First-principles data

Cd2BeO3 (Cmc21, No. 36)
functional: r2SCAN shifted to the HSE06 gap
index of refraction for a-polarized light (589 nm): 2.17
n_b(589 nm): 2.16
refractive index at 589 nm for light polarized along c: 2.14

CaMnInBr5 (C2/c, No. 15)
functional: r2SCAN+U+rVV10 shifted to the HSE06 gap
RI at 589 nm (15° from the c axis): 1.92
index of refraction at 37° to the a-axis for a wavelength of 589 nm: 1.97
n_b(589 nm): 1.97

vanadium diselenide (Cmce, No. 64)
functional: r2SCAN+rVV10 shifted to the HSE06 gap
index of refraction for a-polarized light (589 nm): 4.25
n_b(589 nm): 4.25
refractive index at 589 nm for light polarized along c: 3.57

TbBS3 (Pna21, No. 33)
functional: r2SCAN shifted to the HSE06 gap
index of refraction for a-polarized light (589 nm): 2.56
n_b(589 nm): 2.64
refractive index at 589 nm for light polarized along c: 2.64

C7H4F2O2 (P21/c, No. 14)
functional: r2SCAN+rVV10 shifted to the HSE06 gap
refractive index at 589 nm nearly normal to the bc plane: 1.57
n_b(589 nm): 1.87
RI at 589 nm (4° from the c axis): 1.91

Cs3PaCl7 (Cm, No. 8)
functional: r2SCAN+rVV10 shifted to the HSE06 gap
index of refraction at 10° to the a-axis for a wavelength of 589 nm: 1.62
refractive index at 589 nm nearly normal to the ab plane: 1.63
n_b(589 nm): 1.64

LiSrUBr6 (P-31c, No. 163)
functional: r2SCAN+U shifted to the HSE06 gap
ordinary index n_o at 589 nm (E ⊥ c): 1.87
refractive index at 589 nm for light polarized along c: 1.85

Tl2FeCl4 (P21, No. 4)
functional: r2SCAN+U+rVV10 shifted to the HSE06 gap
n_b(589 nm): 1.98
index of refraction for 589 nm light polarized perpendicular to the bc-plane: 2.01
refractive index at 589 nm for light polarized along c: 2.05

NaV6O11 (Cmc21)
functional: r2SCAN+U shifted to the HSE06 gap
index of refraction for a-polarized light (589 nm): 2.95
n_b(589 nm): 2.74
refractive index at 589 nm for light polarized along c: 2.77

AgPdO2 (P2/m, No. 10)
functional: r2SCAN shifted to the HSE06 gap
index of refraction at 14° to the a-axis for a wavelength of 589 nm: 3.89
n_b(589 nm): 4.06
RI at 589 nm (13° from the c axis): 4.35

Y4N2Te3 (P21/c, No. 14)
functional: r2SCAN+rVV10 shifted to the HSE06 gap
index of refraction at 3° to the a-axis for a wavelength of 589 nm: 2.84
refractive index at 589 nm nearly normal to the ab plane: 3.03
n_b(589 nm): 3.04

PtBr2Cl2 (Cmmm)
functional: r2SCAN+rVV10 shifted to the HSE06 gap
index of refraction for a-polarized light (589 nm): 3.04
n_b(589 nm): 4.02
refractive index at 589 nm for light polarized along c: 4.11
experiment: PtBr2Cl2 (phase not stated): refractive index = 2.07 (at 589 nm), refractive index = 2.07 (single crystal, at 589 nm, only one index listed)